{"formula": "InRuBa2O6", "sg": "Fm-3m, No. 225", "case": "point defect Sn(In), 1 in 4", "xc": "DFT (r2SCAN)", "remark": "not the ground state", "lattice constant a [Å]": 8.200, "mean distance from the doped site to its 6 nearest neighbours [Å]": 2.073, "change in volume per atom [%]": -0.561}
{"formula": "(010)-oriented Ag2Mg5Ca surface", "sg": "Immm, No. 71", "case": "4.3 Å film", "xc": "DFT (r2SCAN)", "surface energy [J/m²]": 0.81}
{"formula": "(100)-oriented Al2S3 surface", "sg": "C2/m, No. 12", "case": "7.4 Å film", "xc": "rev-vdW-DF2", "electron affinity [eV]": 4.65}
{"formula": "Ti5Al2CN2", "sg": "R-3m", "case": "Pb substituting for Ti (next to 6 N), 1 in 20", "xc": "hybrid DFT (HSE06)", "density of states within about 0.4 eV of the Fermi level [states/eV per atom]": 0.325}
{"formula": "Zr2Ge", "case": "thin (100)-oriented layer, about 10 Å thick", "xc": "DFT (LDA)", "work function [eV]": 3.87}
{"formula": "(010)-oriented AuCoHf2 surface", "sg": "P21/m, No. 11", "case": "8.3 Å film", "xc": "hybrid DFT (HSE06)", "calculated band gap [eV]": 0.00}
{"formula": "CuAs7PS7Br", "sg": "P21/c", "case": "Te substituting for Br, 1 in 4", "xc": "MACE-MPA-0+D3(BJ) (machine-learned potential)", "substitution energy [eV]": 1.42}
{"formula": "Bi5Sc10Sb3Te2", "sg": "Amm2, No. 38", "xc": "DFT-PBEsol", "volume [Å³ per atom]": 25.3}
{"formula": "FeY2C2", "sg": "C2/m, No. 12", "xc": "MACE-MPA-0 (machine-learned potential)", "lowest optical phonon at the zone centre (negative if imaginary) [cm⁻¹]": 120.0}
{"formula": "Al2InPSb2", "sg": "P3m1, No. 156", "xc": "PET-MAD-S 1.6 (machine-learned potential)", "formation energy [eV per atom]": -0.26}
{"formula": "(10-10)-oriented Al5ScN6 surface", "sg": "P31m, No. 157", "case": "14.3 Å film", "xc": "HISS", "ionization potential [eV]": 7.12}
{"formula": "Ti2PbO5", "sg": "Pmmn, No. 59", "xc": "WC", "calculated band gap [eV]": 2.66}
{"formula": "(010)-oriented AuFeSb4 surface", "sg": "P21/c, No. 14", "case": "12.8 Å film", "xc": "HSE12", "calculated band gap [eV]": 0.00}
{"formula": "Sn2ZnBeAs4", "sg": "I-4, No. 82", "xc": "PET-MAD-S 1.6 (machine-learned potential)", "shear modulus (Hill average) [GPa]": 37.49, "Young's modulus (Hill average) [GPa]": 93.25, "elastic constant C11 [GPa]": 94.55, "elastic constant C12 [GPa]": 42.52, "elastic constant C13 [GPa]": 43.97, "elastic constant C33 [GPa]": 95.33}
{"formula": "Sn5Te7", "sg": "P-3m1, No. 164", "xc": "HSE12s", "density of states within about 0.4 eV of the Fermi level [states/eV per atom]": 0.439}
{"formula": "Al2B3P4As", "sg": "R3m, No. 160", "xc": "HISS", "calculated band gap [eV]": 1.47}
{"formula": "(110)-oriented PtRh4 surface", "sg": "I4/m, No. 87", "case": "8.5 Å film", "xc": "DFT (r2SCAN)", "density of states within about 0.2 eV of the Fermi level [states/eV per atom]": 1.612}
{"formula": "(001)-oriented Ni6PdFe2 surface", "sg": "C2/m, No. 12", "case": "7.1 Å film", "xc": "hybrid DFT (HSE06)", "work function [eV]": 3.93}
{"formula": "(100)-oriented Cu5Au surface", "sg": "Cmmm, No. 65", "case": "7.3 Å film", "xc": "hybrid DFT (HSE06)", "remark": "doubtful: the k-mesh, or the interpolation on it, may be too coarse", "work function [eV]": 4.44}
{"formula": "Ti4Li3O8", "sg": "C2/m, No. 12", "case": "point defect Hf(Ti) (site 1 of 3), 12.5% Hf", "xc": "DFT (r2SCAN)", "density of states within about 0.4 eV of the Fermi level [states/eV per atom]": 0.253}
{"formula": "GaNi2P", "case": "thin (010)-oriented layer, about 8 Å thick (on the ordered crystal's own axes), with Sb for the outermost P", "xc": "DFT (LDA)", "work function [eV]": 4.80}
{"formula": "(010)-oriented NiPdCo4 surface", "sg": "Amm2, No. 38", "case": "7.6 Å film", "xc": "DFT (r2SCAN)", "density of states within about 0.2 eV of the Fermi level [states/eV per atom]": 0.841, "spin polarisation near the Fermi level [%]": -64.02, "largest spin moment on one atom [μB]": 2.194}
{"formula": "BiCa4Te2Br", "sg": "I4/mmm, No. 139", "case": "point defect As(Bi), 1 in 5", "xc": "hybrid DFT (HSE06)", "calculated widest gap near the Fermi level [eV]": 1.847, "calculated gap between filled and empty levels [eV]": 1.847}
{"formula": "Al3Sc2Ge2", "sg": "C2/m, No. 12", "xc": "DFT (LDA)", "remark": "doubtful: it includes the strain energy of another functional's geometry", "formation energy [eV per atom]": -0.55}